Simulation summary

* initially bare Cu(111), then modified (added I: 6.1 per nm²), recoil ejection of I from the surface, kick along the outward normal to the I atom, which has 3 I-Cu bonds to the surface and is outermost, 0.66 nm² cell at 0 K, one trajectory after a recoil of 3.1 eV: r²SCAN molecular dynamics (remark: may be off, as the trajectory didn't conserve energy well) highest force resisting the escape of I from the surface 1.47 eV/Å, upward shift of the iodine atom where the force is largest 0.70 angstrom, emission angle with respect to the normal at the moment the iodine escapes the surface 0 °, in-plane E_k of the I recoil as it escapes the surface 0.00 eV, lattice kinetic energy as the departing I atom clears the slab 0.19 eV, max atomic displacement (slab atoms, at the time of I escape) 0.14 angstrom